1. Zn2Pd4Sr3 (C2/m, monoclinic): r2SCAN meta-GGA unscreened plasma energy of free electrons 3.97 eV, least unscreened plasma energy over polarisations 3.16 eV, lowest plasmon 6.84 eV, plasmonic quality −ε1/ε2 at 633 nm 0.14, sunlight absorbed by an opaque piece 44 %, daylight through a 10 nm film 34 %
2. Ti3TaC4 (Pm-3m): r2SCAN meta-GGA unscreened plasma energy of free electrons 5.26 eV, lowest plasmon 23.19 eV, sunlight absorbed by an opaque piece 52 %, daylight through a 10 nm film 29 %, mean interband ε2 from 800 to 2500 nm 7.8
3. ordered W0.375Mo0.625 (Im-3m, cubic): r2SCAN meta-GGA unscreened plasma energy of free electrons 7.43 eV, lowest plasmon 15.60 eV, sunlight absorbed by an opaque piece 35 %, daylight through a 10 nm film 16 %, mean interband ε2 from 800 to 2500 nm 28
4. Pd6Ba5 (Cmmm, orthorhombic): r2SCAN meta-GGA unscreened plasma energy of free electrons 1.72 eV, least unscreened plasma energy over polarisations 1.34 eV, lowest plasmon 6.12 eV, sunlight absorbed by an opaque piece 54 %, daylight through a 10 nm film 38 %, width of hyperbolic range 0.00 eV
5. ZnIr4Sc3 (P4/mmm, tetragonal): r2SCAN meta-GGA unscreened plasma energy of free electrons 5.26 eV, least unscreened plasma energy over polarisations 5.06 eV, lowest plasmon 13.40 eV, plasmonic quality −ε1/ε2 at 633 nm 0.41, sunlight absorbed by an opaque piece 41 %, daylight through a 10 nm film 34 %
6. La4AgGa3 (P4/mmm): r2SCAN meta-GGA unscreened plasma energy of free electrons 2.69 eV, least unscreened plasma energy over polarisations 2.53 eV, lowest plasmon 12.07 eV, plasmonic quality −ε1/ε2 at 633 nm 0.18, sunlight absorbed by an opaque piece 39 %, daylight through a 10 nm film 22 %
7. Ni6ZnGa (P4/mmm): r2SCAN meta-GGA unscreened plasma energy of free electrons 4.88 eV, least unscreened plasma energy over polarisations 4.81 eV, lowest plasmon 13.88 eV, plasmonic quality −ε1/ε2 at 633 nm 0.53, sunlight absorbed by an opaque piece 32 %, daylight through a 10 nm film 22 %
8. In2ZnTi9 (P4/mmm, tetragonal): r2SCAN meta-GGA unscreened plasma energy of free electrons 2.65 eV, least unscreened plasma energy over polarisations 2.44 eV, lowest plasmon 14.88 eV, plasmonic quality −ε1/ε2 at 633 nm 0.18, sunlight absorbed by an opaque piece 44 %, daylight through a 10 nm film 24 %
9. Ga2Zn2YLa2 (R-3m, rhombohedral): r2SCAN meta-GGA unscreened plasma energy of free electrons 2.93 eV, least unscreened plasma energy over polarisations 2.28 eV, lowest plasmon 12.51 eV, plasmonic quality −ε1/ε2 at 633 nm 0.32, sunlight absorbed by an opaque piece 38 %, daylight through a 10 nm film 19 %
10. Ba2PdGe3 (Fmmm): r2SCAN meta-GGA unscreened plasma energy of free electrons 2.55 eV, least unscreened plasma energy over polarisations 1.46 eV, lowest plasmon 11.22 eV, sunlight absorbed by an opaque piece 57 %, daylight through a 10 nm film 43 %, width of hyperbolic range 0.00 eV
11. Zn4La (Cmcm, orthorhombic): r2SCAN meta-GGA unscreened plasma energy of free electrons 3.93 eV, least unscreened plasma energy over polarisations 3.70 eV, lowest plasmon 12.51 eV, plasmonic quality −ε1/ε2 at 633 nm 0.28, sunlight absorbed by an opaque piece 35 %, daylight through a 10 nm film 26 %
12. CuPdNiTi (I-4m2, tetragonal): r2SCAN meta-GGA unscreened plasma energy of free electrons 4.24 eV, least unscreened plasma energy over polarisations 3.86 eV, lowest plasmon 10.77 eV, sunlight absorbed by an opaque piece 43 %, daylight through a 10 nm film 16 %, width of hyperbolic range 0.04 eV